- acid dissociation [Sr(C₄H₄O₆)(H₂O)₆] ⇌ [Sr(C₄H₄O₆)(OH)(H₂O)₅]⁻ + H⁺ in water, ligand, in any protonation state: L-tartrate: ωB97M-V/SMD//B3LYP-D4 with 12 explicit outer waters (remark: this method missed its lab check; the method's mean absolute error on like measurements is 1.6 log units) negative base-10 logarithm of the acid dissociation constant at 25 °C 12.2, standard-state reaction Gibbs free energy (25 °C) 69.9 kJ/mol
- reaction [Ru(C₅H₇O₂)(H₂O)₄]⁺(aq) ⇌ [Ru(C₅H₇O₂)(OH)(H₂O)₃](aq) + H⁺(aq), ligand, in any protonation state: acetylacetonate: LC-ωPBE-D3(BJ)/SMD//B3LYP-D4 with no outer waters and a literature proton hydration energy (remark: the same calculation in ωB97M-V/SMD missed its lab check; the method's mean absolute error on like measurements is 4.1 log units; a structure keeps a stray imaginary mode) negative base-10 logarithm of the acid dissociation constant at 25 °C 14.1